Compound & Symmetry & System & lab value & Functional & Remark & Result \\
\hline
3C-BaRuO3 & - & point defect Na_Ba, site fraction 1/7 & - & DFT (PBEsol) & - & average DOS within approximately ±0.4 eV of the Fermi level 0.657 states/eV per atom; spin polarization near EF 5.91 %; M_tot per cell 9.658 μB; largest atomic spin magnetic moment 0.712 μB \\
rhombohedral MoS2 & - & ultrathin sheet, 3-layer & MoS2 (P63/mmc): electron affinity 4 eV & revPBE & doubtful & EA 4.29 eV \\
Al4SnO8 & No. 12 & point defect V_O^{0} (next to 3 Al), 26-site supercell & - & PBE0 & - & calculated width of the largest electronic gap close to EF 4.531 eV; calculated ε(lowest unoccupied) − ε(highest occupied) 4.531 eV \\
Ti2Ga & No. 194 & point defect Ge_Ga, site fraction 1/12 & - & r2SCAN+SOC & doubtful: it includes the strain energy of another functional's geometry & ΔE_sub -0.53 eV \\
MgTa2O6 & P42/mnm & Ti substituting for Ta, 1 in 8 & - & DFT (PBEsol) & - & ΔE_sub 1.93 eV \\
ScTeCl & - & sheet, under +1% of biaxial strain in its plane & - & MS2 & doubtful & EA 3.54 eV \\
LuScSi2O7 & No. 5 & - & - & DFT (r2SCAN) & - & length of lattice vector a 6.642 Å; unit-cell parameter b 8.640 Å; c 4.694 Å \\
Si2GeC & No. 115 & - & - & PET-MAD-S 1.6 (machine-learned potential) & - & average volume per atom 15.0 Å³/atom \\
ordered In0.375Al0.625P & No. 8 & point defect Al_P^{0} (site 7 of 8), 32-site supercell & - & DFT (PBEsol) & doubtful & M_tot per cell 0.219 μB; largest atomic spin magnetic moment 0.026 μB \\
ZnF2 & - & (001)-oriented slab, around 8 Å in thickness & - & HSE06@PBE & - & calculated lowest direct bandgap 6.159 eV \\
MnP-type IrSi(100) surface & - & 5.6 Å slab & - & DFT (r2SCAN) & - & average DOS within approximately ±0.2 eV of the Fermi level 0.774 states/eV per atom \\
hexagonal Na3Sb & P63/mmc & (10-11) surface, 8.3 Å film & - & DFT (PBEsol) & - & surface energy σ 0.39 J/m2 \\
Al3PAs2(100) surface & No. 119 & 4.0 Å slab & - & RPBE & - & calculated lowest direct bandgap 2.207 eV \\
In2Al2S5O(100) surface & No. 5 & 4.5 Å slab & - & DFT (r2SCAN) & - & ionisation energy 6.01 eV \\
TiSSe & - & point defect V_Se^{0} in a sheet, 36-site supercell & - & hybrid DFT (HSE06) & doubtful & EA 5.12 eV \\
MoSe2 & - & molybdenum-site vanadium in a sheet, 14.3% V substitution & - & DFT (LDA) & - & work function φ 5.78 eV \\